Calculated properties

When GaN(0001) with 75% of the surface Ga atoms terminated by OH and 25% by H2O, after adsorption of 5.7 HCl/nm² (1.05 nm² cell) is calculated with rev-vdW-DF2//r2SCAN+rVV10 (remark: a rebuilt layer, which a real surface needn't reach; the polar slab has an unscreened field; the starting surface has a lower form), the vacuum potential energy step change from the unmodified surface, relative to the deep-slab potential is 1.31 eV. When a surface Ge atom (bonded to H and 3 Ge; 0.4 Å below the adsorbate-free surface's top heavy atom) beside reacted HI (split into I (on Ge) and H (on Ge)) on Ge(100)-p(2×2) (clean, buckled dimers) (coverage 0.78 per nm²) is calculated with r2SCAN+rVV10 (remark: other products may be lower), the interatomic distance between bonded Ge and H atoms is 1.54 Å, the minimum Ge–Ge bond length is 2.46 Å and the max. Ge-Ge bond distance is 2.51 Å. When the NiSi2/Zn0.67Mg0.33O/NiSi2 stack in short circuit ((0001)-oriented wurtzite film, Si-terminated (111) electrodes) (8 cation planes thick, ordered alloy with zigzag chains of the rarer cation, fluorite-type NiSi2 strained to fit the film, abrupt single-domain model) is calculated with r2SCAN+rVV10 (remark: not checked against measurements), the principal strain ε_min of the electrode constrained to the film lattice (negative if compressive) is -3.4 % and the higher principal epitaxial strain of the electrode on the film (tensile positive) is -3.3 %. When an O atom (neighbours Ga at 1.83 Å (which has 4 O), Zn at 1.92 Å (4 O), In at 2.07 Å (5 O)) in amorphous 2:2:1 indium-gallium-zinc oxide (defect-free, quenched sample 7, 1 eV broadening, energy scale calibrated to ZnO's measured peak) is calculated with r2SCAN with a full core hole (remark: such values missed their lab check; a learned potential made the glass), the onset energy of the oxygen K-edge NEXAFS spectrum at the 0.25 Mb level is 531.97 eV, the centre of gravity of the oxygen K-edge X-ray absorption spectrum over 528–548 eV is 538.58 eV, the oxygen K-edge absorption peak energy (1st of 2 peaks) is 537.1 eV and the energy position of oxygen K-edge XANES peak 2 of 2 is 542.5 eV. We ran TASK on r2SCAN+rVV10 geometries on a shorted capacitor of polar (Pca21) ZrO2 (001) between Ti-ended TiB2(0001) electrodes (8 cation planes thick, AlB2-type TiB2 strained to fit the film, abrupt single-domain model, polarization counted from cubic fluorite) (remark: the same calculation in r2SCAN+rVV10 missed its lab check; includes any change in the interface's bonding) and found that its change in electron Schottky barrier height on polarization reversal (P away from minus toward the electrode) is 0.46 eV. We ran rev-vdW-DF2 with HSE06 band edges on Be on Ba's site in rhombohedral BaTiO3 [R3m] (with the pure elements as reservoirs) (remark: not checked against measurements) and found that its defect formation energy E^f for a mid-gap Fermi level is 3.64 eV and its thermodynamically stable charge state at E_F = E_VBM + E_g/2 is 0.00 e. When the reaction Ru(cymene)(chd)(g) + 5 CH3CH(CH3)OH(g) → Ru(s) + 5 CH3C(CH3)O(g) + 8 C2H4(g) (chd: 1,3-cyclohexadiene, cymene: p-cymene) is calculated with r2SCAN+rVV10//rev-vdW-DF2 (remark: this method missed its lab check, putting depositions too far uphill), the electronic energy of reaction is 7.35 eV, the reaction free energy at 200 °C with each gas at 1 bar is 0.37 eV, the reaction free energy at 300 °C with each gas at 1 bar is -0.90 eV and the reaction free energy at 400 °C with each gas at 1 bar is -2.17 eV. We ran DD-r2SCAN on a substitutional vanadium impurity at the Zr site in monoclinic ZrO2 [P21/c, #14] (net spin 1 μB at charge +2 and 0 μB at charge +1) (remark: the same atoms are lower as another defect; such values missed their lab check) and found that its vertical emission energy for radiative capture of an electron by the defect in charge state +2 is 3.86 eV. When an O atom (neighbours Ga at 1.83 Å (which has 4 O), Zn at 1.93 Å (4 O), Zn at 1.93 Å (4 O)) in amorphous In-Ga-Zn oxide (In:Ga:Zn = 1:3:6) (defect-free, quenched sample 7, 1 eV broadening, energy scale calibrated to ZnO's measured peak) is calculated with r2SCAN with half a core hole (remark: such values missed their lab check; a learned potential made the glass), the onset energy of the oxygen K-edge NEXAFS spectrum at the 0.25 Mb level is 532.04 eV, the centre of gravity of the oxygen K-edge X-ray absorption spectrum over 528–548 eV is 539.02 eV, the oxygen K-edge absorption peak energy (1st of 2 peaks) is 534.1 eV and the energy position of oxygen K-edge XANES peak 2 of 2 is 537.4 eV. We ran r2SCAN+rVV10 on the etch step CH3Cl(g) → CH3 (on 3 Ni) + Cl (on 3 Ni) (CH3Cl breaking its C-Cl bond) on bare Ni(111) (0.83 nm² cell) (remark: not checked against measurements) and found that its initial-state adsorption energy E_ads (negative values indicate binding) is -0.59 eV and its ΔE_rxn (separated reactants → product) is -2.39 eV. We ran DD-r2SCAN on a substitutional As impurity at the Si site paired with interstitial C in 4H-SiC (in its lowest form at each charge) (remark: the spin is unsure; the pair may not be bound; its two charges lie on unlike sites or axes; not checked against measurements) and found that its donor level (1+/0) above E_v is 1.95 eV, its pressure derivative of the (+1/0) level position above the valence-band maximum is -8 meV/GPa and its pressure coefficient of the depth of the (+1/0) charge transition level below the conduction band edge is 11 meV/GPa. We ran LAK on r2SCAN geometries on an O atom (bonded to 3 In; 3.10 Å from the defect) at an O vacancy (charge +2; the missing O was bonded to 3 In; nearest metals In at 2.5 Å, In at 2.6 Å, In at 2.6 Å, In at 3.4 Å and In at 3.4 Å) in amorphous In-Zn mixed oxide with a molar In-to-Zn ratio of 5:1 (remark: such values missed their lab check; a learned potential made the glass) and found that its C_Q(¹⁷O) is 5.54 MHz.